Simulation summary

[r2SCAN meta-GGA] Cs2YSbTe4 (space group P2/m): theoretical VBM–CBM gap = 1.44 eV
[AK13] Cd2SnGeN4 (space group I-4), on the lattice of Zn2SnGeN4: theoretical minimum direct band gap = 1.401 eV
[DFT (PBEsol)] ScZrZn2 (space group P4/mmm): cell volume per atom = 17.9 Å³/atom
[TASK] K3H2F (space group P-3m1) (remark: doubtful): directionally averaged hole effective mass (harmonic mean) = 3.711 mₑ
[HSEsol] TiNb2MoN4 (space group P3m1): DOS within ~0.2 eV of E_F = 0.292 states/eV per atom
[r2SCAN+D3(BJ)] Rb5CuSb2 (space group R-3m): ΔE_f = -0.47 eV/atom
[BLYP] BaSn2Te3 (space group P-3m1): theoretical VBM–CBM gap = 0.96 eV
[HISS+SOC] chalcopyrite cadmium germanium phosphide (space group I-42d): theoretical VBM–CBM gap = 2.08 eV [expt.: band gap = 1.72 eV (chalcopyrite)]
[r2SCAN meta-GGA] TaNb3Pt (space group Cmmm): mean Nb–neighbor distance (14 nearest neighbors) = 3.027 Å
[DFT-LDA] BaRuCuGe2 (space group I-4m2): DOS within ~0.2 eV of E_F = 0.591 states/eV per atom
[r2SCAN meta-GGA] BaScAuTe3 (space group P2_1/m): effective mass of electrons = 0.45 mₑ
[DFT-LDA] RbCO3 (space group R-3c): bulk elastic modulus = 17 GPa
[rVV10] MnTeF (space group P3m1), on the lattice of MnSeF: lowest optical phonon frequency at Γ (imaginary shown as negative) = 117.9 cm^-1
[DFT (PBEsol)] TaNbCN (space group Imm2): bulk resistivity at room temperature = 38.1 μΩ·cm
[DFT-LDA] CuAgMnSbS4 (space group I-4) (remark: doubtful: it includes the strain energy of another functional's geometry): Cu2MnSbS4–Ag2MnSbS4 mixing energy (I-42m endmembers as reference) = -6.515 meV per atom
[DFT (PBEsol)] Y2C3N6 (space group C2/m), +2.4% biaxial strain in the (001) plane, other dimensions held (remark: without LO-TO splitting): top zone-centre optical mode = 2054 cm^-1